DFT results

At the r2SCAN level, BaSeO4 (I41/a) shows an electronic permittivity by r2SCAN of 2.97. At the r2SCAN level, Bi4Re2O13 (bismuth rhenium oxide) (P2_1) shows an electronic permittivity by r2SCAN of 4.34. According to r2SCAN, AlTeI (P6_3mc) has an electronic permittivity by r2SCAN of 5.29. At the r2SCAN level, Li6Mg5In4Cl20 (I4/mmm) shows an electronic permittivity by r2SCAN of 3.31. At the r2SCAN level, RhAsO4 (I4_1md) shows an electronic permittivity by r2SCAN of 7.47. According to r2SCAN, Li2CaO2 (P-3m1) has an electronic permittivity by r2SCAN of 3.14. At the r2SCAN level, CaNbO3(OH) (P2_1) shows an electronic permittivity by r2SCAN of 4.11. At the r2SCAN level, CaC4O4 (C2/m) shows an electronic permittivity by r2SCAN of 2.95. At the r2SCAN level, BaPb2S3 (barium lead sulfide) (P-3m1) shows an electronic permittivity by r2SCAN of 8.26. At the r2SCAN level, NaHSe (P2_1/m) shows an electronic permittivity by r2SCAN of 3.58. At the r2SCAN level, SiSeS (I2_12_12_1) shows an electronic permittivity by r2SCAN of 5.47. At the r2SCAN level, NaBr3 (sodium bromide) (R-3m) shows an electronic permittivity by r2SCAN of 3.67. According to r2SCAN, CaSnP2Se6 (P-1) has an electronic permittivity by r2SCAN of 8.03. According to r2SCAN, Ag2InAlTe4 (silver indium aluminum telluride) (I-4) has an electronic permittivity by r2SCAN of 8.54. At the r2SCAN level, AgAlTe2 (silver aluminum telluride) (I-42d) shows an electronic permittivity by r2SCAN of 7.59. According to r2SCAN, Sillén-type BaBiO2Br (Cmcm) has an electronic permittivity by r2SCAN of 4.15. At the r2SCAN level, K3PdF5 (potassium palladium fluoride) (Pnma) shows an electronic permittivity by r2SCAN of 2.20. At the r2SCAN level, LiGeBS4 (I-4) shows an electronic permittivity by r2SCAN of 5.57. In the lab, CdGa2Se4 (I-4) shows an electronic permittivity of 6.2 (along c). According to r2SCAN, defect chalcopyrite CdGa2Se4 has an electronic permittivity by r2SCAN of 6.64. At the r2SCAN level, GaSnSbO6 (P312) shows an electronic permittivity by r2SCAN of 4.17. At the r2SCAN level, NaYS2 (sodium yttrium sulfide) (R-3m) shows an electronic permittivity by r2SCAN of 4.74. Experimentally, BN (cubic) has an electronic permittivity of 4.5 (polycrystal, 298 K, hot-pressed compact of crystallites, infrared reflectivity oscillator analysis). At the r2SCAN level, r-BN (R3m) shows an electronic permittivity by r2SCAN of 3.72. According to r2SCAN, BiBr3 (bismuth bromide) (R-3c) has an electronic permittivity by r2SCAN of 5.80. At the r2SCAN level, Ba2AsCl (P6_3/mmc) shows an electronic permittivity by r2SCAN of 5.24.